Calculated properties

formula	space group	case	method	result
InGa5P3Sb3	P3m1	on the lattice of InGa5P3As3	r²SCAN	mean distance to the nearest neighbour 2.393 Å; mean distance from the Sb site to its 4 nearest neighbours 2.536 Å
Al$_3$ZnTi$_2$	P6$_3$/mmc, No. 194	with the lattice vectors of Sc$_2$ZnAl$_3$	r²SCAN	mean distance to the nearest neighbour 2.754 Å; mean distance from the Ti site to its 16 nearest neighbours 3.142 Å